compound & space group & system & theory & computed energy band gap [eV] & measured \\
\hline
NiTa2 & I4/mmm, No. 139 & with the lattice vectors of Ta2Pt & HSE06 & 0.00 & unstrained NiTa2 (C16, I4/mcm): band gap = 0 eV (a metal, no gap) \\
Ag2GeS2Te & Imm2, No. 44 & sheared by +3% between the [001] and [100] axes & r2SCAN & 0.40 & - \\